Computed values

diamond cubic Si, C on a lattice site next to Zn on a lattice site, charge -2, C3v symmetry, local vibrational mode: the only one, 2-fold degenerate / PBEsol at r²SCAN's lattice / harmonic wavenumber for a supercell of 64 lattice sites with single-k-point sampling 674 cm^-1